Simulation summary

formula & symmetry & functional & result \\
\hline
Hf6Zr3N & Cmc21 & DFT-r2SCAN & atomic volume 21 Å3/atom \\
InGeTaO$_{6}$ & #163 & r2SCAN + spin-orbit coupling & r2SCAN gap with SOC 3.69 eV \\
WKRbS$_{4}$ & #11 & r2SCAN+rVV10 & electron effective mass along b 0.80 m₀; m$_{e}$* at 14° from the ab-plane normal 3.6 m₀; effective mass of electrons at an angle of 14° to the crystallographic a axis 15 m₀ \\
Cu$_{3}$Na$_{2}$RbAs$_{2}$ & #166 & DFT-r2SCAN & m$_{e}$* (∥ ab) 0.15 m₀; electron effective mass along c 1.3 m₀ \\
LiFrCO$_{3}$ & #14 & DFT-r2SCAN & average Bader charge of Fr 0.91 e; average Bader charge of Li 0.90 e; average Bader charge of C 2.31 e; average Bader charge of O -1.37 e \\
LiI·H$_{2}$O & #51 & r2SCAN+rVV10 shifted to the HSE06 gap & index of refraction for a-polarized light (589 nm) 1.82; n$_{b}$(589 nm) 1.88; n$_{c}$(589 nm) 1.90 \\
MgSr & #12 & DFT-r2SCAN & Sr 4d projected DOS at the Fermi level (states/eV per Sr atom) 0.89 \\
AuPuAs$_{2}$ & #129 & DFT-r2SCAN & atomic volume 21 Å3/atom \\